At the r²SCAN+rVV10 level, a parallel-oriented bilayer of GaSe-type InTe sliding with AbbA BccB as the initial and AbbA CaaC as the final stacking (sites lettered from the bottom, anions in capitals) (remark: not checked against measurements) shows a change in the electrostatic potential jump, upper minus lower vacuum of 65.6 mV, a switchable 2D polarisation (half the magnitude of the change in vertical dipole per unit area) of 0.290 pC/m, an interlayer binding energy Eb of 14.14 meV/Å², a barrier to relative in-plane translation of the layers of 22.06 meV per unit cell, an area-normalised energy barrier to interlayer sliding of 1.379 meV/Å² and a critical shear stress for interlayer sliding of 282 MPa.
At the HSE06-D3(BJ) on r²SCAN+rVV10 geometries level, a parallel bilayer of GaSe-type AlSe on GaSe sliding from AbbA BccB to AbbA CaaC stacking (sites lettered from the bottom, anions in capitals, strained to a common lattice) (remark: not checked against measurements) shows a change in the electrostatic potential jump, upper minus lower vacuum of 13.0 mV and a switchable 2D polarisation (half the magnitude of the change in vertical dipole per unit area) of 0.058 pC/m.
At the HSE06-D3(BJ) on r²SCAN+rVV10 geometries level, a PtSSe (Se-Pt-S from the bottom) on SnS2 bilayer sliding from AbC AbC to AbC BcA stacking (sites lettered from the bottom, anions in capitals, strained to a common lattice) (remark: not checked against measurements) shows a change in the electrostatic potential jump, upper minus lower vacuum of 76.9 mV and a switchable 2D polarisation (half the magnitude of the change in vertical dipole per unit area) of 0.341 pC/m.
At the LDA level, a bilayer of α-In2Se3-type Ga2Te3 (fourfold side down) sliding from AbBcA BcCaB to AbBcA CaAbC stacking (sites lettered from the bottom, anions in capitals) (remark: not checked against measurements; rough, as the gap is nearly or fully closed; a layer's own planes slip at some shifts, so it may keep its form only by symmetry) shows a change in the electrostatic potential jump, upper minus lower vacuum of 68.0 mV and a switchable 2D polarisation (half the magnitude of the change in vertical dipole per unit area) of 0.301 pC/m.